First-principles data

ULiRb2Se4 (P2/m) was studied in r2SCAN+rVV10, where its effective mass of electrons along the crystallographic b axis equals 3.5 m0 and its electron mass parallel to the a-axis equals 21 m0.

NaCuRhF6 (P42nm) was studied in r2SCAN, where its electron effective mass in the ab plane equals 17 m0 and its effective electron mass in the c direction equals 8.5 m0.

Within r2SCAN+rVV10, Ra3As2S8 (P-3m1) is found to have an electron effective mass in the ab plane of 0.35 m0 and an effective electron mass in the c direction of 0.68 m0.

SrAg2GaF8 (P2/m) was studied in r2SCAN, where its effective mass of electrons along the crystallographic b axis equals 1.8 m0, its m_e* (17° from [001]) equals 14 m0 and its effective mass of conduction electrons along a direction inclined 17° to the reciprocal lattice vector a* equals 31 m0.